DFT results

orthorhombic Nb2S5 [Pbam] by SCAN → m_e* 0.47 m_e
trigonal ordered Cd0.5Zn0.5Te [P3m1] by SCAN → m_e* 0.09 m_e
hexagonal Mo2K3Cl9 [P63/mmc] by GGA-PBE → m_e* 2.31 m_e
monoclinic Nb2InScO8 [P2], +1.5% shear deformation between [001] and [010] by GGA-PBEsol → m_e* 1.80 m_e
tetragonal ordered MgSn0.5Si0.5N2 [I-4], +1% (001) biaxial strain by PBE+D3 → m_e* 0.26 m_e
ordered W0.5Mo0.5Te2, isolated sheet, in-plane strain: -0.8%, biaxial by r²SCAN → m_e* 0.42 m_e
monoclinic ordered Ge0.25Si0.75O2 [C2] by GGA-PBE → m_e* 0.62 m_e
trigonal ordered W0.75Mo0.25S0.5Se1.5 [P3m1], uniaxial ε_[11-20] = +2.4%, ε_⊥ = 0 by GFN1-xTB (tight binding) → m_e* 0.62 m_e
tetragonal TiSnBa2O6 [P4/mmm], uniaxially strained by +2% along [100] by GGA-PBE → m_e* 0.29 m_e
trigonal AlIn2Cu3O6 [P-3m1], +1% (10-10) biaxial strain by GGA-PBEsol → m_e* 0.53 m_e
trigonal YLuO3 [P3m1] by BLYP → m_e* 0.47 m_e
rhombohedral BiLiO3 [R-3c] by revPBE (remark: doubtful: the gap is so narrow that the bands may be inverted) → m_e* 0.33 m_e